DFT results

Calculations on Cs4AsI in No. 74 with PET-MAD-S 1.6 (machine-learned potential) yield a shear modulus (Hill average) of 2.61 GPa, a Young's modulus (Hill average) of 7.09 GPa, a highest zone-centre vibration of the computed cell of 108.8 cm⁻¹, an energy relative to the R-3m order of -2.536 meV/atom, a Poisson's ratio (Hill average) of 0.360 and a longitudinal speed of sound in a polycrystal of 1.855 km/s.
Calculations on Co2PtNiN in No. 123 (at a pressure of 10 GPa) with SevenNet-0 (machine-learned potential) yield a shear modulus (Hill average) of 88.48 GPa, a Young's modulus (Hill average) of 240.3 GPa, an elastic constant C11 of 473.2 GPa, an elastic constant C12 of 235.5 GPa, an elastic constant C13 of 189.0 GPa and an elastic constant C33 of 385.4 GPa.
With PET-OMat-S (machine-learned potential), we obtain for WMo3VC5 in No. 38 a shear modulus (Hill average) of 212.1 GPa, a Young's modulus (Hill average) of 527.5 GPa, a Poisson's ratio (Hill average) of 0.244, a longitudinal speed of sound in a polycrystal of 8.124 km/s, a transverse speed of sound in a polycrystal of 4.729 km/s and an elastic Debye temperature of 720.2 K.
With SevenNet-l3i5 (machine-learned potential), we obtain for Sr2CdH6 in No. 139 (remark: doubtful: it relaxed to a cell whose proportions differ from the given one's by over 8%) a shear modulus (Hill average) of 21.31 GPa, a Young's modulus (Hill average) of 53.61 GPa, an elastic constant C11 of 72.50 GPa, an elastic constant C12 of 14.46 GPa, an elastic constant C13 of 27.10 GPa and an elastic constant C33 of 50.62 GPa.
Calculations on silver thiophosphate in No. 215 with DFT-PBEsol yield a shear modulus (Hill average) of 14.61 GPa, a Young's modulus (Hill average) of 40.80 GPa, an elastic constant C11 of 79.28 GPa, an elastic constant C12 of 59.15 GPa, an elastic constant C44 of 18.75 GPa and a Poisson's ratio (Hill average) of 0.397.
With SevenNet-0 (machine-learned potential), we obtain for NiCu4Al2 in No. 166 a shear modulus (Hill average) of 40.20 GPa, a Young's modulus (Hill average) of 107.9 GPa, an elastic constant C11 of 164.1 GPa, an elastic constant C12 of 86.60 GPa, an elastic constant C13 of 75.09 GPa and an elastic constant C33 of 232.4 GPa.
With DFT-PBEsol, we obtain for Hg5STe4 in No. 44 a shear modulus (Hill average) of 14.21 GPa, a Young's modulus (Hill average) of 38.46 GPa, a Poisson's ratio (Hill average) of 0.354, a longitudinal speed of sound in a polycrystal of 2.824 km/s, a transverse speed of sound in a polycrystal of 1.343 km/s and an elastic Debye temperature of 140.8 K.
Calculations on BaMgF2 in No. 166 with PET-MAD-S 1.6 (machine-learned potential) yield a shear modulus (Hill average) of 17.33 GPa, a Young's modulus (Hill average) of 46.51 GPa, an elastic constant C11 of 68.98 GPa, an elastic constant C12 of 40.23 GPa, an elastic constant C13 of 37.46 GPa and an elastic constant C33 of 72.88 GPa.